Q: What does PET-OMAD-S (machine-learned potential) give for Au12InSn2 in I4/m?
A: The polycrystalline shear modulus in the Voigt-Reuss-Hill approximation is 15.83 GPa, the aggregate Young's modulus Y (VRH) is 45.65 GPa, the elastic constant C11 is 148.8 GPa, the elastic constant C12 is 119.5 GPa, the elastic constant C13 is 123.2 GPa and the elastic constant C33 is 146.4 GPa.

Q: What does DFT (LDA) give for YNi2Ga in P63/mmc (remark: doubtful: it includes the strain energy of another functional's geometry)?
A: The formation energy from the elements is -0.58 eV/atom.